[r2SCAN meta-GGA] Sc16Ge11Te [P-4] (remark: the magnetic order is undecided): net spin moment = 0.07 μB per atom